* BaCaLa [P4/nmm, tetragonal]: DFT (r2SCAN) density of electronic states at εF 0.98 per eV per atom
* Li2PaPt2 [R-3m, rhombohedral]: DFT (r2SCAN) reflectance at a wavelength of 450 nm 53 %, reflectance at a wavelength of 550 nm 51 %, reflectance at a wavelength of 633 nm 49 %, reflectance at a wavelength of 650 nm 50 %
* cementite (iron carbide) [Pnma, orthorhombic]: DFT (r2SCAN) absorption cross section per unit volume of a small sphere in water from 400 to 700 nm 14 μm²/μm³, absorption cross section per unit volume of a small sphere in water from 700 to 1350 nm 4.2 μm²/μm³
* Ca5NpN5 [C2/m, monoclinic]: DFT (r2SCAN) valence-band hole effective mass at an angle of 15° to c 4.7 m0, hole effective mass along the b axis 8.0 m0, hole effective mass mh* at 15° from the (100) normal 17 m0
* Lu5Si3C [P6_3/mcm, hexagonal]: DFT (r2SCAN) calculated density 8.94 g/cm3
* HfAuZn3 [Pnma, orthorhombic]: DFT (r2SCAN) real part of the dielectric function at 633 nm -1.7, absorptive part ε2 of the complex permittivity for 633 nm light 25
* ThPtIn [P-62m]: DFT (r2SCAN) mean net atomic charge of Th from Bader analysis 1.78 e, mean net atomic charge of Pt from Bader analysis -1.83 e, mean net atomic charge of In from Bader analysis 0.05 e
* CuAl7 [Fm-3m, cubic]: DFT (r2SCAN) dip position in the reflection spectrum 670 nm, R_min at the reflectivity dip 81 %
* BaHfS3 [Pnma]: DFT (r2SCAN) Vzz(Ba) 7.23 ×10²¹ V/m², EFG asymmetry parameter η at the Ba site 0.56, absolute value of eQV_zz/h at the barium nucleus 41.3 MHz, highest zero-field quadrupole resonance frequency of the Ba nuclei 21.7 MHz, Vzz(Hf) -11.9 ×10²¹ V/m², EFG asymmetry parameter η at the Hf site 0.76
* RbAmO2 [R-3m, rhombohedral]: hybrid DFT (HSE06) calculated band gap 2.18 eV
* ordered CdSe0.25S0.75 [Pmn2_1, orthorhombic]: r2SCAN+rVV10 effective mass of electrons 0.15 m0
* Pd7InBi2 [I4/mmm]: DFT (r2SCAN) (remark: metallic, and in good metals electrons carry most of the heat) B/G ratio 3.28, longitudinal speed of sound 3.97 km s⁻¹, speed of sound (transverse waves) 1.85 km s⁻¹, Debye-averaged speed of sound 2.08 km s⁻¹, Debye temp. 233 K, minimum phonon thermal conductivity 0.60 W/(m·K)